Hf4Ta2Al3C3 in C2/c, neutral Al-on-Ta antisite, 24-atom cell, from the pure elements / HSE (remark: doubtful: it includes the strain energy of another functional's geometry) / formation energy 2.10 eV
CoPt₂Cu₄ in Immm, no. 71 / EAM (force field) / lowest optical phonon at the zone centre (negative if imaginary) 40.68 cm⁻¹